Computed values

r2SCAN meta-GGA gives monoclinic Sr4SnO5 [P21] a net moment of 0.00 μB/atom.

r2SCAN meta-GGA predicts that monoclinic BaCo2NbN3 [P21/c] has a density of 6.25 g/cm³, an energy above competing phases of 57 meV/atom, a cohesive energy of 5.32 eV/atom and a states at Fermi level of 0.15 per eV per atom.

r2SCAN meta-GGA gives monoclinic TaGe9 [P21/c] a net moment of 0.00 μB/atom.

r2SCAN meta-GGA gives orthorhombic HfMnSn2 [Cmmm] a largest atomic moment of 3.62 μB, a magnetisation of 0.00 T, a size of the spin polarisation at Fermi level of 0.00 % and a lead of parallel spins over the best other order of -7 meV per magnetic atom.

r2SCAN meta-GGA gives tetragonal KV2NSe2 [P4/mmm] a density of 4.51 g/cm³, an energy above competing phases of 42 meV/atom, a cohesive energy of 4.55 eV/atom and a states at Fermi level of 0.36 per eV per atom.

r2SCAN+rVV10 gives Sc2GeSe5 [P1] a volume of 24.8 Å³/atom.

HSE06 hybrid DFT gives monoclinic C10N2SeF6 [P21] a calculated least direct gap of 2.87 eV.

r2SCAN meta-GGA gives hexagonal Cr3Fe3Ge2B [P-62m] a bulk modulus of 114 GPa.